Computed values

Crystal	Symmetry	System	Method	Remark	Result
In5Mg4Zn	P-1	-	r²SCAN	-	lattice constant a 5.410 Å; lattice constant b 6.307 Å; lattice constant c 7.177 Å
Mg5Ni	P-62m	substitutional Sn on the Mg site (next to 10 Mg and 2 Ni), 1 in 30	r²SCAN	-	lattice constant a 5.260 Å; lattice constant c 4.748 Å; mean distance from the doped site to its 12 nearest neighbours 2.994 Å; change in volume per atom -0.091 %
alpha-BO7PZn3	-	substitutional S on the O site (site 1 of 9), 1 in 28	HSE	-	lattice constant a 9.690 Å; lattice constant b 12.92 Å; lattice constant c 4.938 Å; mean distance from the doped site to its nearest neighbour 2.045 Å; change in volume per atom 1.275 %
Pb2SSe	Pmmm	Sb substituting for Se (site 2 of 2), 1 in 6	r²SCAN	-	lattice constant a 4.299 Å; lattice constant b 6.064 Å; lattice constant c 13.02 Å; mean distance from the doped site to its 6 nearest neighbours 3.106 Å; change in volume per atom 0.830 %
Sn2SrTe3	Pmc2_1	-	r²SCAN	-	lattice constant a 4.353 Å; lattice constant b 11.89 Å; lattice constant c 7.980 Å
MgSn3Zn2O6	Pmm2	-	HSE06+D3	doubtful: a label or description may not fit the structure that was computed	lattice constant a 3.419 Å; lattice constant b 11.08 Å; lattice constant c 4.711 Å
HfSe6Zr2	P-31m	substitutional Ti on the Zr site, 1 in 6	r2SCAN+D3(BJ)	-	lattice constant a 6.491 Å; lattice constant c 6.168 Å; mean distance from the doped site to its 6 nearest neighbours 2.588 Å; change in volume per atom -1.494 %
BiS4ScTl2	P2/m	substitutional Ge on the Bi site, 1 in 4	r²SCAN	-	lattice constant a 6.835 Å; lattice constant b 3.892 Å; lattice constant c 7.767 Å; mean distance from the doped site to its 6 nearest neighbours 2.581 Å; change in volume per atom -2.465 %
AgCu8Pt3	Pmmm	substitutional Pd on the Pt site (next to 12 Cu), 1 in 12	r²SCAN	-	lattice constant a 3.640 Å; lattice constant b 3.778 Å; lattice constant c 11.30 Å; mean distance from the doped site to its 12 nearest neighbours 2.611 Å; change in volume per atom -0.059 %
BaIrNiZn	R3m	-	r²SCAN	-	lattice constant a 4.280 Å; lattice constant c 16.52 Å; density 8.625 g/cm³; mean distance to the nearest neighbour 2.628 Å; shortest distance between two atoms 2.481 Å
PdAu4Al	Amm2	Pt substituting for Pd, 1 in 6	r²SCAN	-	lattice constant a 4.108 Å; lattice constant b 4.020 Å; lattice constant c 11.99 Å; mean distance from the doped site to its 12 nearest neighbours 2.862 Å; change in volume per atom 0.090 %
wolframite-type NiO4W	-	substitutional Y on the W site, 1 in 4	r²SCAN	not the ground state	lattice constant a 4.554 Å; lattice constant b 5.523 Å; lattice constant c 5.067 Å; mean distance from the doped site to its 6 nearest neighbours 2.233 Å; change in volume per atom 0.096 %
Hf2Se4TaTe2	P3m1	-	r2SCAN+D3(BJ)	-	lattice constant a 3.732 Å; lattice constant c 19.28 Å
As2BiSr5	Fmmm	substitutional Sb on the As site, 1 in 8	r²SCAN	-	lattice constant a 12.25 Å; lattice constant b 12.23 Å; lattice constant c 14.92 Å; mean distance from the doped site to its 8 nearest neighbours 3.318 Å; change in volume per atom 1.404 %
CaHfPd6	P4/mmm	-	r²SCAN	-	lattice constant a 4.044 Å; lattice constant c 8.046 Å
BiScSe3	R3m	-	r2SCAN+D3(BJ)	-	lattice constant a 3.983 Å; lattice constant c 28.75 Å